We ran DD-PBE0 on HSE06 geometries on a nearest-neighbor In(Ga)–Zn(Ga) pair in wurtzite GaN (space group #186) (charge 0, spin 1/2, about Cs symmetry, nucleus: Ga with 4 N at 1.93 to 1.96 Å, 1.95 Å from the atom with the most spin, mean of 2 alike) and found that its quadrupole coupling eQVzz/h of ⁶⁹Ga is 10.8 MHz and its net spin on the atom (in its Voronoi cell) is -0.003 electrons.